We ran SevenNet-0 (machine-learned potential) on a neutral titanium-on-zirconium antisite (TiZr) (site 1 of 2) in a sheet of Zr₂TiPdTe₈ (36-atom simulation cell, with respect to the elemental phases) and found that its formation enthalpy is 0.39 eV.
We ran DFT (r2SCAN) on a scandium dopant on a lanthanum site (ScLa) in Rb₂LaOsO₆ (space group Fm3̄m) (1 of 4 replaced) and found that its length of lattice vector a is 8.493 Å, its average nearest-neighbor distance at the 6-coordinate dopant site is 2.322 Å and its change in average atomic volume is -2.602 %.
When W substituting for Zr (next to 6 N) in HfZr3CN3 (space group P4mm) (1 in 12) is calculated with hybrid DFT (HSE06), the DOS near E_F (about ±0.4 eV) is 0.243 states/eV per atom.
We ran hybrid DFT (HSE06) on a neutral P vacancy in ThP2S6 (space group P42/m) (36-atom cell, from the pure elements) and found that its formation enthalpy is 3.35 eV.
We ran DFT (PBEsol) on Nb2WGe6 (space group C222) and found that its bulk modulus B is 168 GPa.
We ran GW (G₀W₀@r2SCAN) on Ga₄Se₃S (space group P6̄m2) and found that its calculated width of the largest electronic gap close to E_F is 2.011 eV and its calculated highest occupied to lowest unoccupied eigenvalue gap is 2.011 eV.
We ran DFT (PBEsol) on BiSb₃TeS₅ (space group Pm) and found that its heat of formation is -0.25 eV per atom.
We ran DFT (r2SCAN) on the (112̄0) face of InGaAl₃P₅ (space group R3m) (5.9 Å thick) and found that its mean nearest-neighbour distance is 2.352 Å, its extent of the slab's atomic coordinates along the surface normal is 4.668 Å and its shortest interatomic distance d_min is 2.306 Å.
We ran DFT (r2SCAN) on a hafnium dopant on a vanadium site (Hf_V) in L12 VIr₃ (1 of 8 replaced) and found that its length of lattice vector a is 3.827 Å, its average nearest-neighbor distance at the 12-coordinate dopant site is 2.765 Å and its change in average atomic volume is 1.386 %.
We ran HSE03 on the (101̄1) face of AlB2-type hafnium diboride (space group P6/mmm) (10.6 Å thick) (remark: doubtful: it includes the strain energy of another functional's geometry) and found that its surface energy is 3.16 J m⁻².
When a magnesium dopant on a barium site (MgBa) in Ba₂LaTaO₆ (space group R3̄) (doped with 12.5% magnesium) is calculated with hybrid DFT (HSE06), the average nearest-neighbor distance at the 3-coordinate dopant site is 2.055 Å and the change in average atomic volume is -1.510 %.
When LiScAuAl (space group F4̄3m) is calculated with DFT (PBEsol), the harmonic mean of the directional hole effective masses is 0.426 m_e, the Hill shear modulus is 62.74 GPa, the VRH Young's modulus is 155.6 GPa, the elastic modulus C11 is 148.3 GPa and the elastic modulus C12 is 75.46 GPa.
We ran DFT (PBEsol) on Be₃HgTeS₃ (space group R3m) and found that its calculated band-gap energy is 0.87 eV.
We ran BEEF-vdW on a manganese dopant on a ruthenium site (MnRu) in RuZnSn₄ (space group I4/mcm) (1 of 4 replaced) (remark: doubtful: the k-mesh, or the interpolation on it, may be too coarse) and found that its DOS near E_F (about ±0.4 eV) is 0.231 states/eV per atom.
When the (110) surface of Y4AgZn (space group P4/mmm) (7.5 Å film) is calculated with DFT (r2SCAN), the DOS near E_F (about ±0.2 eV) is 1.241 states/eV per atom.
When Na₂MgZrSe₄ (space group P2/m) is calculated with hybrid DFT (HSE06), the calculated band-gap energy is 1.50 eV.
When the (110) face of Hf₅Co₄Pd (space group P4/mmm) (8.8 Å thick) is calculated with DFT (PBEsol), the magnetic moment is 0.03 μB per atom.
When Mg₂YCu₂Ge₂ (space group R3̄m) is calculated with BEEF-vdW (remark: doubtful: it includes the strain energy of another functional's geometry), the heat of formation is -0.36 eV per atom.
We ran DFT-LDA on the (010) face of Ca₂CdAs₂ (space group Cmc2₁) (16.2 Å thick) and found that its conduction band minimum below the vacuum level is 2.76 eV.
When the (010) face of marcasite-type cobalt diselenide (14.3 Å thick) is calculated with hybrid DFT (HSE06), the calculated band-gap energy is 0.00 eV. In experiments on bulk CoSe2 (phase not stated), the band gap is 0 eV (a metal, no gap).
We ran DFT (PBEsol) on the (100) face of Li₅CuO₄ (space group C2/m) (4.5 Å thick) and found that its calculated band-gap energy is 0.93 eV.
We ran DFT (PBEsol) on a neutral copper-site vacancy (VCu) (next to 8 Al and 3 Pt) in PtNiCu₂Al₆ (space group P3m1) (30-atom simulation cell, with respect to the elemental phases) and found that its formation enthalpy is 0.76 eV.
When Ge substituting for Si in WMn2Si (space group P4/mmm) (1 in 8) is calculated with BLYP (remark: doubtful), the total magnetic moment per cell is 0.436 μB and the maximum local spin moment is 0.035 μB.
When Co substituting for Cu in BaCuSn (space group P-6m2) (1 in 8) is calculated with DFT (PBEsol), the length of lattice vector a is 4.450 Å, the c lattice constant is 5.035 Å, the average nearest-neighbor distance at the 3-coordinate dopant site is 2.502 Å and the change in average atomic volume is -0.493 %.